First-principles data

gaseous SbCl2(OiPr), name: dichloro(isopropoxo)antimony | ωB97M-V//ωB97X-D3(BJ) | contribution of oxygen 2p atomic orbitals to the molecular orbital that loses an electron on vertical ionization: 62 % | contribution of carbon 2p atomic orbitals to the molecular orbital that loses an electron on vertical ionization: 22 % | contribution of chlorine 3p atomic orbitals to the molecular orbital that loses an electron on vertical ionization: 8 % | √⟨r²⟩ of the orbital emptied upon vertical ionization: 1.7 angstrom
gaseous Mg(OiPr)2, name: diisopropoxomagnesium | ωB97M-V//ωB97X-D3(BJ) | contribution of oxygen 2p atomic orbitals to the molecular orbital that loses an electron on vertical ionization: 71 % | contribution of hydrogen 1s atomic orbitals to the molecular orbital that loses an electron on vertical ionization: 14 % | contribution of carbon 2p atomic orbitals to the molecular orbital that loses an electron on vertical ionization: 12 % | √⟨r²⟩ of the orbital emptied upon vertical ionization: 2.6 angstrom